Simulation summary

Q: What does r²SCAN give for substitutional C on the O site near the amorphous Al2O3/bixbyite In2O3(001) interface (at a depth of 6.2 Å from interface 1 in bixbyite In2O3) (remark: one site in one model; a metastable level in HSE06; a nearby site is lower; a lower state of another sort isn't counted; includes a wider rearrangement of the stack; an unsure charge correction; the same calculation in HSE06 missed its lab check)?
A: The E(+4/+3) − E_V in bixbyite In2O3 is 1.67 eV.